First-principles data

## CaZnGe2O6 (P4/mmm)
DFT-PBEsol results
E_f: -1.7 eV/atom

## AuNi4In3 (P-6m2)
DFT-PBE results
remark: doubtful: it includes the strain energy of another functional's geometry
E_f: 0.3 eV/atom